Computed values

When Sn-119 Moessbauer spectrometry of Sn2In3PdCa3 [P-62m] is calculated with DFT (r2SCAN), the Sn isomer shift relative to CaSnO3 or SnO2 is 1.96 mm/s, the nuclear quadrupole splitting of Sn is 1.84 mm/s, the Sn-site Vzz is -22.2 ×10²¹ V/m² and the Sn quadrupolar asymmetry parameter ηQ is 0.00.